crystal; case; theory; remark; abs(E_domain 1 − E_domain 2) of the defect [eV]
missing O atom at the (010) 180° domain wall of ferroelectric orthorhombic HfO2 (space group Pca2₁); with the tetragonal pattern kept and the polar layers in register, at +1% biaxial strain across the polar axis, charge +2, defect at (0.25, 0.75, 0.25) of the non-polar parent's cell, 3-fold O site, one defect per 53 Å² of wall; HSE06 on r2SCAN+rVV10 geometries; "not checked against measurements; uncorrected for its images' field, which can attract the wall"; 0.022
Al in place of Hf at the 180° domain wall on (010) in polar orthorhombic (Pca21) HfO2; with the tetragonal pattern kept and the polar layers in register, at -1% biaxial strain across the polar axis, charge -1, defect at (0, 0, 0) of the non-polar parent's cell, one defect per 53 Å² of wall; r2SCAN+rVV10; "not checked against measurements; uncorrected for its images' field, which can attract the wall"; 0.000